DFT results

compound, case, functional, remark, avg. effective CN of Si, avg. bond length (Si) [Å], ⟨q_Bader⟩ of Si [e], mean change in the vectors of bonds distant from the dopant sites [Å]
free-standing (-111) slab of monoclinic (P21/c) Hf0.5Zr0.5O2 with 6 cation layers, "Hf and Zr in alternate planes, bare, doped with 1 Si for Hf per 44 Å² cell, dopants in the middle layers", r2SCAN+rVV10, not checked against measurements, 4.0, 1.672, 3.19, 0.08
unsupported (100) nanosheet comprising 6 cationic layers of orthorhombic Pca21-ZrO2, "polar axis c, 1×2 cell, bare, doped with 1 Si for Zr per 51 Å² cell, dopants in the second cation layer", r2SCAN+rVV10, not checked against measurements; includes the doped film's leaving its phase, 4.0, 1.670, 3.20, 0.30
free-standing (-111) slab of monoclinic (P21/c) HfO2 with 6 cation layers, "2×1 cell, bare, doped with 1 Si for Hf per 87 Å² cell, dopants in the outermost cation layer", r2SCAN+rVV10, not checked against measurements, 4.0, 1.641, 3.19, 0.01